DFT results

According to r2SCAN+rVV10 with HSE06 band edges, Fm-3m Pt(110) on Fm-3m PoO2(110) (remark: this method failed a lab check: a barrier's change between two metals on one substrate) has a hole barrier of 2.02 eV.
At the r2SCAN with HSE06 band edges level, the a-ZrO<sub>2</sub>–Pt<sub>3</sub>La interface (remark: a learned potential made the glass; doubtful) shows a hole barrier of 3.68 eV.
At the r2SCAN with HSE06 band edges level, the a-ZrO<sub>2</sub>–HfLu interface (remark: a learned potential made the glass; doubtful) shows a hole barrier of 4.30 eV.
According to r2SCAN with HSE06 band edges, Ru3Ta on amorphous ZrO2 (remark: a learned potential made the glass; doubtful) has a hole barrier of 3.61 eV.
At the r2SCAN with HSE06 band edges level, the a-SiO<sub>2</sub>–Mo<sub>3</sub>Ta interface (remark: a learned potential made the glass; doubtful) shows a hole barrier of 5.27 eV.
According to r2SCAN with HSE06 band edges, the a-Al<sub>2</sub>O<sub>3</sub>–PtZr interface (remark: a learned potential made the glass; doubtful) has a hole barrier of 4.45 eV.
According to r2SCAN with HSE06 band edges, Tl3Lu on amorphous HfO2 (remark: a learned potential made the glass; doubtful) has a hole barrier of 4.42 eV.
According to r2SCAN with HSE06 band edges, Sr3Ru on amorphous HfO2 (remark: a learned potential made the glass; doubtful) has a hole barrier of 4.66 eV.